Calculated properties

## ordered Hf₀.₅Ti₀.₅SeS [P3m1]
DFT-LDA results
remark: doubtful: it includes the strain energy of another functional's geometry
formation energy: -1.38 eV/atom